DFT results

Sc2In4Te5S3 (#6)
functional: GAM
remark: doubtful: it includes the strain energy of another functional's geometry
enthalpy of mixing ΔH_mix from the R-3m end members ScIn2Te4 and ScIn2S4: 25.35 meV per atom

Sc2In4Te3S5 (#6)
functional: GAM
remark: doubtful: it includes the strain energy of another functional's geometry
enthalpy of mixing ΔH_mix from the R-3m end members ScIn2Te4 and ScIn2S4: 0.184 meV per atom